DFT results

Within r2SCAN, the (001) surface of Ta3Nb5 in P4/mmm (ending in Nb over Ta, Nb, Nb, Ta, Nb and Ta) is found to have a work function φ of 3.6 eV.

the tetragonal SrTiPt2Al (001) surface in I-4m2 (top layer half a layer of Sr, then Pt) was studied in r2SCAN, where its work function φ equals 2.4 eV.

the orthorhombic Ba3GeO (010) surface in Pnma (top layer half a layer of Ba, then BaGe) was studied in r2SCAN+rVV10, where its work function φ equals 2.3 eV.

the monoclinic Hg2CdTe3 (001) surface in Cc (top layer 3 Te, then Hg2Cd) was studied in r2SCAN+rVV10, where its work function φ equals 6.0 eV.

the tetragonal MnCoAl2 (001) surface in P4/mmm (top layer MnCo, then 2 Al) was studied in r2SCAN, where its work function φ equals 3.7 eV.

The (100) surface of Ba2InGa3Al4 in P-4m2 (ending in BaGa2Al2 over BaInGaAl2) was studied in r2SCAN, where its work function φ equals 3.5 eV.

Within r2SCAN, the tetragonal ordered Hf0.8Ti0.2C (100) surface in I4/m (top layer TiC, then HfC) is found to have a work function φ of 4.2 eV.

Within r2SCAN, the orthorhombic nickel germanide (011) surface (top layer Ge, then Ni) is found to have a work function φ of 4.8 eV.

the rhombohedral Y2Co3Ni (0001) surface in R-3m (top layer half a layer of Ni, then Y) was studied in r2SCAN, where its work function φ equals 2.9 eV.

The (010) surface of V in Pmma (ending in V over V) was studied in r2SCAN, where its work function φ equals 5.0 eV. Experiment gives V (Im-3m) a work function of 4.44 eV (contact potential).

the rhombohedral Ca2Pd3Ge (0001) surface in R-3m (top layer half a layer of Ge, then Ca) was studied in r2SCAN, where its work function φ equals 2.7 eV.

Within r2SCAN, the (110) surface of Zr9S2 in I41/amd (ending in 2 Zr over 2 Zr and 2 Zr) is found to have a work function φ of 3.2 eV.

the tetragonal YbOs2Si2 (001) surface in I4/mmm (top layer Yb, then Si) was studied in r2SCAN, where its work function φ equals 2.4 eV.

Within r2SCAN, the (010) surface of La4Pt2Bi in Cmcm (ending in La over Bi) is found to have a work function φ of 3.2 eV.

Within r2SCAN, the (001) surface of Mo2N in Pmmn (ending in N over Mo) is found to have a work function φ of 4.2 eV. As measured, Mo2N (phase not stated) has a work function of 5.33 eV.

Within r2SCAN, the (0001) surface of Cr2AlC in R3m (ending in Cr over C) is found to have a work function φ of 5.2 eV.